{"compound": "gaseous VCl", "system": "name: vanadium monochloride", "method": "ωB97X-D3(BJ)", "V–Cl distance [Å]": 2.237}
{"compound": "gaseous VCl3(SMe)⁻", "system": "triplet, anion of: trichloro(methanethiolato)vanadium", "method": "ωB97X-D3(BJ)", "V–Cl distance (center to ligand) [Å]": 2.248, "V–S distance [Å]": 2.271, "Cl-V-Cl bond angle (min.) [deg]": 110, "widest angle at vanadium between two V–Cl bonds [deg]": 112, "θ_min(Cl–V–S) [deg]": 104, "largest Cl–V–S bond angle [deg]": 109}
{"compound": "gaseous VCl3Br", "method": "PBE0-D3(BJ)", "interatomic distance between the central vanadium atom and the chlorine atom of the ligand [Å]": 2.124, "interatomic distance between the central vanadium atom and the bromine atom of the ligand [Å]": 2.272, "central V atomic charge from intrinsic atomic orbitals [e]": 1.14, "atoms-in-molecules (AIM) charge of the central V atom [e]": 1.84}
{"compound": "gas-phase ligand-exchange TS for VOCl3 + AlH3 → VH(O)Cl2 + AlH2Cl", "system": "on the singlet potential energy surface", "method": "ωB97X-D3(BJ)", "breaking V–Cl bond length [Å]": 2.22, "MBO(V–Cl) for the breaking bond": 1.05, "breaking Al–H bond length [Å]": 2.08, "MBO(Al–H) for the breaking bond": 0.16, "length of the forming V–H bond [Å]": 1.62, "V–H Mayer bond order (forming bond)": 0.75}
{"compound": "gaseous VCl3(SMe)", "method": "PBE0-D3(BJ)", "interatomic distance between the central vanadium atom and the chlorine atom of the ligand [Å]": 2.143, "interatomic distance between the central vanadium atom and the sulfur atom of the ligand [Å]": 2.160, "central V atomic charge from intrinsic atomic orbitals [e]": 1.08, "atoms-in-molecules (AIM) charge of the central V atom [e]": 1.78}
{"compound": "homogeneous gas reaction in which VOCl3 and Si2H6 swap ligands to yield VH(O)Cl2 and SiH3SiH2Cl", "method": "ωB97X-D3(BJ)", "d(V-Cl) for the reacting bond of reactant 1 [Å]": 2.12, "Mayer bond order in reactant 1 of the V–Cl bond involved in the reaction": 1.12, "V Hirshfeld charge (first reactant) [e]": 0.45, "length of the reacting Si–H bond in the second reactant [Å]": 1.49, "Si–H Mayer bond order in the second reactant (reacting bond)": 0.95, "second reactant's Hirshfeld charge on the reaction-site silicon atom [e]": 0.2}
{"compound": "association complex formed by VOCl3 and AlH3 in the gas phase before they exchange ligands to yield VH(O)Cl2 and AlH2Cl", "system": "singlet spin state", "method": "ωB97X-D3(BJ)", "V-Cl bond length (bond that breaks during the reaction) [Å]": 2.16, "V–Cl Mayer BO (bond cleaved in the reaction)": 1.16, "Al-H bond length (bond that breaks during the reaction) [Å]": 1.78, "Al–H Mayer BO (bond cleaved in the reaction)": 0.36, "separation of the vanadium and hydrogen atoms between which the reaction forms a bond [Å]": 1.74, "V–H Mayer BO (bond made in the reaction)": 0.56}
{"compound": "the transition state of the gas-phase insertion VOCl3 + SiH2 → VO(SiH2Cl)Cl2", "system": "singlet path", "method": "ωB97X-D3(BJ)", "breaking V–Cl bond length [Å]": 2.17, "MBO(V–Cl) for the breaking bond": 0.94, "length of the forming V–Si bond [Å]": 3.54, "V–Si Mayer bond order (forming bond)": 0.06, "length of the forming Si–Cl bond [Å]": 2.54, "Si–Cl Mayer bond order (forming bond)": 0.35}
{"compound": "gaseous VCl3I", "method": "PBE0-D3(BJ)", "interatomic distance between the central vanadium atom and the chlorine atom of the ligand [Å]": 2.126, "interatomic distance between the central vanadium atom and the iodine atom of the ligand [Å]": 2.487, "central V atomic charge from intrinsic atomic orbitals [e]": 1.08, "atoms-in-molecules (AIM) charge of the central V atom [e]": 1.77}
{"compound": "gaseous [VCl4]2", "method": "PBE0-D3(BJ)", "remark": "a ground state's spin is unsure", "interatomic distance between the central vanadium atom and the chlorine atom of the ligand [Å]": 2.123, "central V atomic charge from intrinsic atomic orbitals [e]": 1.16, "atoms-in-molecules (AIM) charge of the central V atom [e]": 1.88, "d(M···M), M = central atom [Å]": 4.923}
{"compound": "gas-phase ligand-exchange TS for VOCl3 + Al(CH3)3 → VO(CH3)Cl2 + Al(CH3)2Cl", "system": "on the singlet potential energy surface", "method": "ωB97X-D3(BJ)", "breaking V–Cl bond length [Å]": 2.24, "MBO(V–Cl) for the breaking bond": 1.04, "breaking Al–C bond length [Å]": 2.94, "MBO(Al–C) for the breaking bond": 0.09, "length of the forming V–C bond [Å]": 2.10, "V–C Mayer bond order (forming bond)": 1.03}